Simulation summary

Within r2SCAN meta-GGA, Zr2TiNi3PdAs4 (Pm) is found to have a mean Bader charge (Zr) of 1.60 e, a mean Bader charge (Ti) of 1.47 e, a mean Bader charge (Ni) of -0.20 e, a mean Bader charge (Pd) of -0.38 e and a mean Bader charge (As) of -0.93 e.
InCu3Sr2Ge4 (P-4m2, tetragonal) was studied in r2SCAN meta-GGA, where its mean Bader charge (Sr) equals 1.38 e, its mean Bader charge (Cu) equals -0.23 e, its mean Bader charge (In) equals 0.27 e and its mean Bader charge (Ge) equals -0.58 e.